First-principles data

Task: estimate the DFT-PBEsol result for monoclinic Ca3Cd4In2 in C2/m.
Answer: density of states within about 0.2 eV of the Fermi level 0.417 states/eV per atom

Task: estimate the GAM result for monoclinic Ca2GaIrO6 in C2/m (+1.5% (010) biaxial strain).
Answer: density of states within about 0.2 eV of the Fermi level 0.406 states/eV per atom, spin polarisation near the Fermi level -89.77 % and largest spin moment on one atom 1.046 μB